{"formula": "monoclinic Tl2Y2US6", "sg": "C2/m", "xc": "r2SCAN+rVV10", "net magnetic moment μ [μB per atom]": 0.0}
{"formula": "Ta5V", "sg": "Cmcm", "xc": "r2SCAN", "mean imaginary dielectric constant ε₂ due to interband transitions at wavelengths of 800 to 2500 nm": 46}
{"formula": "La2Ru2Ga2C", "sg": "C2/m", "xc": "r2SCAN", "ρλ figure of merit along the worst transport axis [×10⁻¹⁶ Ω m²]": 38.1}
{"formula": "tetragonal ScAg3Zn4", "sg": "P4/mmm", "xc": "r2SCAN", "scandium 3d occupation number per atom": 2.4, "occupied Sc 3d band center relative to the Fermi level [eV]": -1.66, "silver 4d occupation number per atom": 9.8, "occupied Ag 4d band center relative to the Fermi level [eV]": -5.28, "zinc 3d occupation number per atom": 10, "occupied Zn 3d band center relative to the Fermi level [eV]": -7.66}
{"formula": "Fe2Co3Ni4", "sg": "C2/m", "xc": "r2SCAN", "local magnetic moment on Fe [μB]": 3.03}
{"formula": "Er3CoSi3", "sg": "C2/m", "xc": "r2SCAN", "second-order elastic constant C46 [GPa]": 4.1}
{"formula": "ZrSeSI2", "sg": "P-1", "xc": "r2SCAN+rVV10", "mean atomic volume [Å3/atom]": 32}
{"formula": "tetragonal La2Pt4Zn3Sn", "sg": "P-4m2", "xc": "r2SCAN", "optical reflectivity R at 450 nm [%]": 47, "optical reflectivity R at 550 nm [%]": 51, "optical reflectivity R at 633 nm [%]": 54, "optical reflectivity R at 650 nm [%]": 55}
{"formula": "monoclinic Ca2TaMoO6", "sg": "P2_1/m", "xc": "r2SCAN+U", "ΔH_f [eV/atom]": -3.1}
{"formula": "Rb3YSc2Se6", "sg": "C2/m", "xc": "r2SCAN+rVV10", "⟨q_Bader⟩(Rb) [e]": 0.78, "⟨q_Bader⟩(Y) [e]": 1.97, "⟨q_Bader⟩(Sc) [e]": 1.83, "⟨q_Bader⟩(Se) [e]": -1.33}
{"formula": "tetragonal TaV5Pt2", "sg": "P-4m2", "xc": "r2SCAN", "remark": "metallic, and in good metals electrons carry most of the heat", "B/G ratio": 1.88, "longitudinal sound velocity [km s⁻¹]": 5.50, "transverse sound velocity [km s⁻¹]": 3.07, "average speed of sound [km s⁻¹]": 3.41, "Debye temperature θ_D [K]": 417, "theoretical minimum κ_L [W/m-K]": 1.1}
{"formula": "triclinic TlUH2Br8", "sg": "P-1", "xc": "r2SCAN+rVV10 shifted to the HSE06 gap", "refractive index at 589 nm at 35° to the c axis": 1.95, "n(589 nm) at 33° from the a axis": 2.01, "index of refraction at 589 nm for light polarized almost perpendicular to the ac-plane": 2.05}
{"formula": "tetragonal CaIr4P3", "sg": "P4/mmm", "xc": "r2SCAN", "density of states at the Fermi level [per eV per atom]": 0.21}
{"formula": "rhombohedral Ba7Pd(BO3)6", "sg": "R-3", "xc": "r2SCAN", "ΔH_f [eV/atom]": -2.8}
{"formula": "monoclinic C14H11CsO4", "sg": "C2/c", "xc": "r2SCAN+rVV10", "energy above hull (E_hull) [meV atom⁻¹]": 146, "atomisation energy per atom [eV/atom]": 5.25, "ρ [g/cm³]": 1.90}
{"formula": "monoclinic PbPuV2O8", "sg": "C2/m", "xc": "r2SCAN+U", "⟨q_Bader⟩(Pb) [e]": 1.56, "⟨q_Bader⟩(Pu) [e]": 2.60, "⟨q_Bader⟩(V) [e]": 2.28, "⟨q_Bader⟩(O) [e]": -1.09}
{"formula": "trigonal HgZrTeO6", "sg": "P-31c", "xc": "r2SCAN", "tellurium 5p occupation number per atom": 1.2, "occupied Te 5p band center relative to the valence band maximum [eV]": -5.35, "oxygen 2p occupation number per atom": 5.0, "occupied O 2p band center relative to the valence band maximum [eV]": -2.42}
{"formula": "rhombohedral PbNi2GeO6", "sg": "R3", "xc": "r2SCAN+U", "electron density-of-states effective mass [m_e]": 0.28, "effective DOS N_c (T = 300 K) [per cm³]": 3.7e+18, "separation between the lowest conduction band and the next one of the same spin [eV]": 3.35, "energy distance to the bottom of the conduction band of opposite spin [eV]": 0.00, "m_h* [m_e]": 7.6, "effective hole mass for density of states calculations [m_e]": 14}
{"formula": "hexagonal GdH3", "sg": "P6_3/mmc", "xc": "r2SCAN shifted to the HSE06 gap", "refractive index n (λ → ∞)": 2.62, "ion-clamped dielectric constant": 6.84, "589 nm refractive index": 3.02, "optical birefringence (λ → ∞)": 0.120, "refractive-index anisotropy at 589 nm": 0.052, "direct absorption onset at α = 1 μm⁻¹ [eV]": 2.22}
{"formula": "Cu3Zn7", "sg": "C2/m", "xc": "r2SCAN", "real dielectric function ε_1(633 nm)": -19, "Im(ε) at 633 nm": 23}
{"formula": "rhombohedral TlSr3RhO6", "sg": "R-3c", "xc": "r2SCAN+SOC", "hole-band spin splitting [meV]": 0.00, "k-linear spin-splitting coefficient of the valence band [eV Å]": 0.00, "spin splitting of the conduction band [meV]": 0.00, "spin-splitting parameter α of the conduction band [eV Å]": 0.00}
{"formula": "GdMoO4", "sg": "I41/amd", "xc": "HSE06", "calculated minimum direct band gap [eV]": 1.49}
{"formula": "tetragonal LaZrPd6", "sg": "P4/mmm", "xc": "r2SCAN", "calculated bandgap energy [eV]": 0.0}
{"formula": "Ag3TaI2F6", "sg": "C2/m", "xc": "r2SCAN", "⟨q_Bader⟩(Ag) [e]": 0.50, "⟨q_Bader⟩(Ta) [e]": 3.28, "⟨q_Bader⟩(I) [e]": -0.24, "⟨q_Bader⟩(F) [e]": -0.71}
{"formula": "K5NpO4(O2)2", "sg": "I-4", "xc": "r2SCAN shifted to the HSE06 gap", "refractive index n (λ → ∞)": 1.87, "ion-clamped dielectric constant": 3.50, "589 nm refractive index": 2.00, "optical birefringence (λ → ∞)": 0.076, "refractive-index anisotropy at 589 nm": 0.281, "Abbe coefficient": 4.2}
{"formula": "monoclinic Fe2Ir", "sg": "C2/m", "xc": "r2SCAN", "local magnetic moment on Ir [μB]": 0.65}
{"formula": "tetragonal SrNb2As2", "sg": "I4/mmm", "xc": "r2SCAN", "ΔH_f [eV/atom]": -0.9}
{"formula": "rhombohedral InHfS2", "sg": "R3m", "xc": "r2SCAN", "NN Hf–S separation [Å]": 2.54, "NN In–S separation [Å]": 3.43}
{"formula": "orthorhombic Hf3TiRu4", "sg": "Pmmm", "xc": "r2SCAN", "⟨q_Bader⟩(Hf) [e]": 1.57, "⟨q_Bader⟩(Ti) [e]": 1.46, "⟨q_Bader⟩(Ru) [e]": -1.54}
{"formula": "monoclinic V2O5", "sg": "P2_1/c", "xc": "r2SCAN+rVV10", "second-order elastic constant C44 [GPa]": 15.8, "second-order elastic constant C55 [GPa]": 23.2, "second-order elastic constant C66 [GPa]": 7.9, "second-order elastic constant C15 [GPa]": 20.4, "second-order elastic constant C25 [GPa]": 6.3, "second-order elastic constant C35 [GPa]": 16.8}
{"formula": "monoclinic K2Na2Eu4Nb2O13", "sg": "C2/c", "xc": "r2SCAN", "electron density-of-states effective mass [m_e]": 14, "effective DOS N_c (T = 300 K) [per cm³]": 1.4e+21, "separation between the lowest conduction band and the next one of the same spin [eV]": 0.00, "energy distance to the bottom of the conduction band of opposite spin [eV]": 3.34, "m_h* [m_e]": 36, "effective hole mass for density of states calculations [m_e]": 9.9}
{"formula": "rhombohedral Mg2VSbO6", "sg": "R3", "xc": "r2SCAN", "shear modulus [GPa]": 88.4, "tensile modulus [GPa]": 229, "Poisson's ratio": 0.29, "ρ [g/cm³]": 5.00, "incompressibility K [GPa]": 186, "Ranganathan–Ostoja-Starzewski anisotropy index": 0.15}